First-principles data

When an As-for-O substitution in monoclinic ZrO2 (charge 0, spin 1/2, on the O site with 3 Zr at a mean 2.09 Å, about C1 symmetry, nucleus: Zr with 6 O at 2.07 to 2.29 Å and 1 As at 2.53 Å, 2.53 Å from the atom with the most spin) is calculated with DD-PBE0 on HSE06 geometries (remark: this charge is never the stable one; the isotropic part is numerically unsure by about 3 MHz; the isotropic part lacks core polarization), the isotropic ⁹¹Zr hyperfine coupling a is -49.6 MHz.